PET-OMAD-S (machine-learned potential) gives Ag2Cu4Al [Imm2, no. 44] a volume of 13.3 Å³/atom.
SevenNet-0 (machine-learned potential) predicts that Sc3Al [Pm-3m, no. 221] has a shear modulus (Hill average) of 15.23 GPa, a Young's modulus (Hill average) of 42.32 GPa, an elastic constant C11 of 72.92 GPa, an elastic constant C12 of 59.29 GPa, an elastic constant C44 of 25.85 GPa and a Poisson's ratio (Hill average) of 0.390.